Calculated properties

According to r2SCAN, the (001) face of SrCuF4 (No. 140) (terminated by half a layer of Cu over 2 F) has an atom-projected moment m of the Cu atoms closest to the surface of 0.74 Bohr magnetons.
At the r2SCAN level, the (11-20) face of Na6CoS4 (No. 186) (terminated by Na (out of NaS) over S (out of NaS), Na, Na2CoS2, Na, NaS, NaS and Na) shows an atom-projected moment m of the Co atoms closest to the surface of 2.37 Bohr magnetons.
At the r2SCAN level, the (112) surface of EuAuIn4 (Cmcm) (ending in In over Au) shows an atom-projected moment m of the Eu atoms closest to the surface of 6.90 Bohr magnetons.
According to r²SCAN+U, the (100) face of VB2O4 (No. 15) (terminated by B over O) has an atom-projected moment m of the V atoms closest to the surface of 2.11 Bohr magnetons.
At the r²SCAN+U level, the (100) face of Zn2MnTa2O8 (No. 15) (terminated by Zn over O) shows an atom-projected moment m of the Mn atoms closest to the surface of 4.24 Bohr magnetons.
At the r2SCAN level, the (111) face of FeNi2Rh (No. 123) (terminated by FeNi2Rh over FeNi2Rh) shows an atom-projected moment m of the Fe atoms closest to the surface of 3.31 Bohr magnetons, an atom-projected moment m of the Ni atoms closest to the surface of 0.91 Bohr magnetons and an atom-projected moment m of the Rh atoms closest to the surface of 0.79 Bohr magnetons.
At the r2SCAN level, the (102) face of La3Ti2O7 (No. 139) (terminated by TiO2 over La) shows an atom-projected moment m of the Ti atoms closest to the surface of 0.05 Bohr magnetons.
At the r2SCAN level, the (110) surface of Sc3Ag4 (I4/mmm) (ending in Sc3Ag4 over Sc3Ag4) shows an atom-projected moment m of the Sc atoms closest to the surface of 0.13 Bohr magnetons.